DFT results

At the r2SCANh level, TlCuZn14S16 (P-4m2) shows an E<sub>f</sub> of -0.92 eV atom⁻¹.